First-principles data

HSE run on monoclinic Y₆AsSb₅ (C2/m) finished: theoretical bandgap = 0.00 eV
GGA-PBEsol run on cubic ZrRuNiIn (110) (F-43m), 6.7 Å film finished: γ_surf = 1.72 J m⁻²